First-principles data

When tetragonal Zr3Se2 in I4/mmm, #139 is calculated with r2SCAN+rVV10, the weighted surface energy of the Wulff shape is 0.61 J m⁻², the largest {hkl} Wulff area fraction is 70 %, the flatness of the Wulff construction is 4.83, the degree of elongation of the equilibrium particle shape is 1, the equilibrium morphology sphericity is 0.63 and the ΔEf (5 nm particle) is -1.072 eV per atom.

When hydrogen in an interstitial position in hexagonal NbAlB4 in P6/mmm, #191 is calculated with r2SCAN meta-GGA (remark: in a cell of 18 atoms), the H–host binding energy for a single guest atom is -1.75 eV and the change in cell volume induced by one extra hydrogen atom is 3.4 Å^3.

We ran r2SCAN+rVV10 on rhombohedral Na2Y5Bi4Se2 in R-3m, #166 and found that its atomic volume is 31 Å3/atom.

We ran r2SCAN meta-GGA on TaWCoBi in Cmcm and found that its maximum atomic magnetic moment μ_max is 1.32 μ_B, its magnetization is 0.00 T, its Fermi-level spin polarization magnitude is 0.00 % and its energy advantage of parallel spin alignment over the best alternative arrangement is -13.8 meV per magnetic atom.

When trigonal Zn4Sb2O9 in P-3c1, #165 (carriers: electrons) is calculated with HSE06 hybrid DFT, the effective mass m* of electrons along the axis of smallest mass from the HSE06 hybrid functional is 0.26 m_0, the maximum eigenvalue of the electron effective mass tensor at the HSE06 level is 0.26 m_0, the assured m*_DOS,e (HSE06) is 0.26 m_0, the HSE06 Fermi surface complexity factor for electrons is 1, the assured Fermi surface complexity factor for electrons from HSE06 is 1 and the minimum vertical separation between the two lowest conduction bands near the CBM (HSE06) is 1.29 eV.

We ran G0W0 from r2SCAN, with spin-orbit coupling where it matters, at 300 K on ScGeTe3 in R-3 (start: r²SCAN, carriers: electrons) and found that its DOS mass of electrons mde from G0W0 quasiparticle bands is 2.98 m_0.

When Rb4Ba4TiNb2WO15(O2) in P1 is calculated with derived from HSE06, and from the study of self-trapping (r2SCAN, with the carrier's self-interaction removed), the theoretical energy gap minus the level depth of the self-trapped hole polaron is 2.26 eV.

We ran r2SCAN meta-GGA on orthorhombic Tc5CoIr2 in Amm2, #38 and found that its theoretical density is 14.13 g cm⁻³, its energy relative to competing phases is 48 meV/atom, its cohesive energy Ec is 6.46 eV per atom and its Fermi-level density of states is 0.57 per eV per atom.

When orthorhombic V18Si18As17Te in Cmm2, #35 is calculated with r2SCAN meta-GGA, the formation energy per atom is -0.4 eV per atom.

When monoclinic ordered CuInSe1.5S0.5 in C2, #5 is calculated with the study of doping limits (r2SCAN, against HSE06's band edges), the EC − EF at the n-type doping limit is -0.23 eV, the p-type pinning energy relative to the VBM is -0.15 eV and the lower of the n-type and p-type doping limits is -0.23 eV.

When the (010) surface of CaLa3Co4Al8 in Cmcm is calculated with RPBE, the ΔE_N (RPBE) is -0.95 eV.

We ran HSE06, as a correction to r2SCAN+rVV10 on a (001)-oriented tetragonal KBeAs surface in P4/nmm, #129 and found that its HSE06 ionisation potential (IP) is 1.16 eV and its depth of the HSE06 conduction band edge below the vacuum level at the most stable surface is -0.54 eV.

We ran r2SCAN+rVV10 on Zr2O2SeS in P4mm and found that its bulk modulus B0 is 168 GPa.

We ran r2SCAN meta-GGA on monoclinic Cu2TiO3 in C2/m, #12 and found that its modulus of rigidity is 16 GPa and its Young's modulus (Y) is 47 GPa.

When rhombohedral CsZr3N4 in R-3m, #166 is calculated with r2SCAN+rVV10, the atomic volume is 15 Å3/atom.

We ran r2SCAN meta-GGA on a (011)-oriented orthorhombic Mg2Cu surface in Fddd, #70 and found that its WF is 3.7 eV.